Computed values

compound  functional  remark  segregation energy referenced to the solute's lowest-energy site in bulk Mo (negative values favor segregation) [eV]
Al diffusion along the symmetrical [1-10] tilt boundary (Σ = 3, (112) boundary plane) in body-centred cubic Mo  PBEsol  the same calculation in r2SCAN missed its lab check  0.01